Simulation summary

SevenNet-0 (machine-learned potential) gives Ag4SiCO6 [Pm] an elastic Debye temperature of 226.1 K.

PBEsol+SOC predicts that neutral antisite chlorine on the indium sublattice (Cl(In)) in InMgCl3 [Pm-3m] (calculated in a cell of 40 atoms) (remark: doubtful: the moment doesn't fit the electron count, so bands are partly filled on this k-mesh) has a net spin moment of the cell of 1.315 μB, a largest spin moment on one atom of 0.522 μB and a largest orbital moment on one atom, in size of 0.099 μB.